DFT results

DFT (r2SCAN) predicts that a single vacancy next to interstitial H in cubic carbon [Fd$\bar{3}$m, No. 227] (charge -2, Cs symmetry, atom: the defect's H, with 1 C as neighbours) (remark: may depend on the cell's size and k-points) has an Einstein frequency along the stiffest axis (all other atoms fixed) of 2681 1/cm, a second-highest vibrational wavenumber from the single-atom partial Hessian (all other atoms frozen) of 1366 1/cm and a lowest vibrational wavenumber from the single-atom partial Hessian (all other atoms frozen) of 1002 1/cm.